r2SCAN on HSE06 geometries run on monoclinic HfO2 [P21/c], Si on Hf's site next to Si on Hf's site, charge +1, spin 1/2, about C1 symmetry, nucleus: O with 3 Hf at 2.02 to 2.17 Å, 4.8 Å from the atom with the most spin (remark: in a test radical the isotropic part was over 25% off the all-electron value) finished: isotropic ¹⁷O hyperfine coupling a = -5.69 MHz, axial ¹⁷O hyperfine coupling b (A∥ = a + 2b) = -4.48 MHz
HSE06 run on theta-Al2O3 [C2/m], N on O's site next to interstitial H, charge -1, spin 1/2, on the O site with 3 Al at a mean 1.83 Å, about Cs symmetry, nucleus: O with 3 Al at 1.79 to 1.86 Å, 2.39 Å from the atom with the most spin, mean of 2 alike (remark: this charge is never the stable one) finished: isotropic ¹⁷O hyperfine coupling a = -68.8 MHz, axial ¹⁷O hyperfine coupling b (A∥ = a + 2b) = -4.69 MHz, quadrupole coupling eQVzz/h of ¹⁷O = 2.93 MHz, field-gradient asymmetry η = 0.08, net spin on the atom (in its Voronoi cell) = 0.037 electrons, net s spin on the atom (in its PAW sphere) = 0.007 electrons
r2SCAN on HSE06 geometries run on monoclinic ZrO2 [P21/c], Ta on Zr's site, charge 0, spin 1/2, about C1 symmetry, nucleus: O with 1 Ta at 2.12 Å and 3 Zr at 2.16 to 2.27 Å, 2.12 Å from the atom with the most spin (remark: in a test radical the isotropic part was over 25% off the all-electron value) finished: isotropic ¹⁷O hyperfine coupling a = -1.75 MHz, axial ¹⁷O hyperfine coupling b (A∥ = a + 2b) = -2.81 MHz
HSE06 run on alpha-quartz SiO2 [P3_221, no. 154], osmium replacing silicon, charge +2, spin 1, about C2 symmetry, nucleus: O with 1 Si at 1.74 Å and 1 Os at 1.78 Å, 1.78 Å from the atom with the most spin, mean of 2 alike (remark: the ground state is unsure) finished: isotropic ¹⁷O hyperfine coupling a = -12.2 MHz, axial ¹⁷O hyperfine coupling b (A∥ = a + 2b) = 11.3 MHz, quadrupole coupling eQVzz/h of ¹⁷O = -6.62 MHz, field-gradient asymmetry η = 0.01, net spin on the atom (in its Voronoi cell) = 0.232 electrons, net s spin on the atom (in its PAW sphere) = 0.004 electrons
PBEsol on HSE06 geometries run on β-Ga2O3 [C2/m], Se on O's site, charge +3, spin 1/2, on the O site with 3 Ga at a mean 1.91 Å, about C1 symmetry, nucleus: O with 3 Ga at 1.85 to 1.97 Å, 2.95 Å from the atom with the most spin (remark: this charge is never the stable one) finished: isotropic ¹⁷O hyperfine coupling a = -14.8 MHz, axial ¹⁷O hyperfine coupling b (A∥ = a + 2b) = -9.38 MHz, quadrupole coupling eQVzz/h of ¹⁷O = 5.75 MHz, net spin on the atom (in its Voronoi cell) = 0.062 electrons
PBEsol on HSE06 geometries run on O4 Si1 Zr1 [I4_1/amd, no. 141], phosphorus–phosphorus defect pair (P_Si–P_Si), charge +1, spin 1/2, about Cs symmetry, nucleus: O with 1 Si at 1.61 Å and 2 Zr at 2.19 to 2.21 Å, 2.21 Å from the atom with the most spin, mean of 2 alike (remark: this charge is never the stable one) finished: isotropic ¹⁷O hyperfine coupling a = 5.18 MHz, axial ¹⁷O hyperfine coupling b (A∥ = a + 2b) = -1.10 MHz, net spin on the atom (in its Voronoi cell) = 0.028 electrons
DD-PBE0 on HSE06 geometries run on zircon-type HfSiO4, phosphorus–nitrogen defect pair (P_Si–N_O), charge -1, spin 1/2, about C1 symmetry, nucleus: O with 1 P at 1.55 Å and 2 Hf at 2.24 Å, 2.24 Å from the atom with the most spin (remark: this charge is never the stable one) finished: isotropic ¹⁷O hyperfine coupling a = 7.70 MHz, axial ¹⁷O hyperfine coupling b (A∥ = a + 2b) = -1.17 MHz, quadrupole coupling eQVzz/h of ¹⁷O = -5.30 MHz, net spin on the atom (in its Voronoi cell) = 0.045 electrons
HSE06 run on tetragonal GeO2, iridium replacing germanium, charge +1, spin 1, about D2h symmetry, nucleus: O with 2 Ge at 1.89 to 1.95 Å and 1 Ir at 1.93 Å, 1.93 Å from the atom with the most spin, mean of 4 alike finished: isotropic ¹⁷O hyperfine coupling a = -6.90 MHz, axial ¹⁷O hyperfine coupling b (A∥ = a + 2b) = -11.7 MHz, quadrupole coupling eQVzz/h of ¹⁷O = 6.00 MHz, field-gradient asymmetry η = 0.32, net spin on the atom (in its Voronoi cell) = 0.129 electrons, net s spin on the atom (in its PAW sphere) = 0.002 electrons